Simulation summary

We ran DFT (LDA) on a sheet of InBr3 [C2/m] (2 layers) and found that its ionization potential is 7.01 eV. We ran DFT-PBE on a 2D form of SnBiSbTe4 and found that its ionization potential is 5.09 eV. We ran DFT-HSE06 on a sheet of SnMgO2 (remark: doubtful) and found that its ionization potential is 6.09 eV. When a (11-20)-oriented surface of In4AlP4As [R3m, rhombohedral] (8.3 Å thick) is calculated with DFT-PBEsol, the ionization potential is 5.29 eV. We ran HSE06@PBE on a (11-20)-oriented surface of Cd3SeTe2 [P3m1, trigonal] (9.2 Å thick) and found that its ionization potential is 5.90 eV. When a (100)-oriented surface of Cd5S4Se [Imm2, orthorhombic] (4.2 Å thick) is calculated with PBEsol+D3, the ionization potential is 5.98 eV. When the (010) surface of LaCu2InO4 [C2/m] (9.1 Å film) is calculated with DFT (LDA), the ionization potential is 4.41 eV. When a (11-20)-oriented surface of InGaAlP3 [P3m1, trigonal] (4.0 Å thick) is calculated with DFT-PBE, the ionization potential is 5.57 eV. We ran DFT-PBEsol on a (100)-oriented surface of Sc2AlN3 [C2/m, monoclinic] (13.8 Å thick) and found that its ionization potential is 4.11 eV. When a (11-20)-oriented surface of HgZnSSe [R3m, rhombohedral] (8.1 Å thick) is calculated with DFT-r2SCAN, the ionization potential is 5.93 eV. When the (100) surface of HfTiO4 [I-4m2] (3.9 Å film) is calculated with DFT-HSE06, the ionization potential is 8.32 eV. We ran DFT-HSE06 on a (001)-oriented surface of Nb2HfO6 [P42/mnm, tetragonal] (17.9 Å thick) (remark: doubtful: the cells may differ in a second way, such as a distortion that only some of them made, so their differences needn't come from the stated change) and found that its ionization potential is 4.73 eV. We ran DFT (LDA) on a 2D form of BiSbSe3 [C2/m, monoclinic] (N = 2 layers) and found that its ionization potential is 5.63 eV. We ran r²SCAN+D3(BJ)-ATM on a (11-20)-oriented surface of KO3Br [R3m, rhombohedral] (11.8 Å thick) and found that its ionization potential is 6.77 eV. We ran DFT (LDA) on a (11-20)-oriented surface of 15R-zinc(II) sulfide (5.8 Å thick) and found that its ionization potential is 6.24 eV. Experimentally, ZnS (phase not stated) has an ionisation energy of 7.5 eV (photothreshold). When a 2D form of alpha-molybdenum trichloride [C2/m, monoclinic] (N = 2 layers) is calculated with HSE06@PBE, the ionization potential is 5.92 eV.